First-principles data

* VO (P4/nmm), (100) surface, 9.8 Å film: WC WF 3.14 eV
* Pt<sub>2</sub>PdSi<sub>4</sub> (10-11) (R-3m, no. 166), 9.9 Å film: r2SCAN+SOC WF 4.94 eV
* UPt<sub>2</sub>Si<sub>2</sub> (Fmmm, no. 69), substitutional Lu on the U site, 1 in 6: BEEF-vdW (remark: doubtful: the moment doesn't fit the electron count, so bands are partly filled on this k-mesh) net spin magnetic moment per cell 2.87 μ_B, maximum spin magnetic moment on a single atom 2.296 μ_B
* KLiRhF<sub>6</sub> (11-20) (P312, no. 149), 10.5 Å film: hybrid DFT (HSE06) magnetization M 0.11 Bohr magnetons per atom
* Ba<sub>5</sub>SbP<sub>2</sub> (Fmmm, no. 69), substitutional Te on the P site, 1 in 8: BEEF-vdW electronic density of states near the Fermi level (within about 0.4 eV) 0.634 states/eV per atom
* Ga<sub>6</sub>N<sub>3</sub>P<sub>2</sub>As (Pm, no. 6), substitutional B on the Ga site (site 4 of 6), 1 in 12: DFT-PBEsol energy of substitution 0.49 eV
* Hf<sub>2</sub>MoIn (110) (P4/mmm, no. 123), 9.7 Å film: DFT (r2SCAN) ⟨d<sub>NN</sub>⟩ 2.851 Å, distance between the top and bottom atomic planes of the slab 7.754 Å, minimum distance between any two atoms 2.736 Å
* Pt<sub>5</sub>In<sub>2</sub> (Cccm, no. 66): PET-MAD-S 1.6 (machine-learned potential) volume per atom 17.1 Å³/atom